Simulation summary

| Formula | Symmetry | Theory | Remark | Result |
|---|---|---|---|---|
| Pt5Rh | Cmmm | PBEsol | - | mean density of states in a window of roughly ±0.2 eV centred on EF 1.823 states/eV per atom; Hill-averaged shear modulus GH 85.77 GPa; E_Hill 234.2 GPa; Voigt-Reuss-Hill Poisson ratio ν_VRH 0.365; polycrystalline longitudinal sound velocity 4.470 km/s; isotropic aggregate VS 2.061 km/s |
| HfPo | P63/mmc | HSE06 | doubtful: the average over energy may be far from the value at the Fermi level itself, and can even change the other way | mean density of states in a window of roughly ±0.2 eV centred on EF 0.137 states/eV per atom |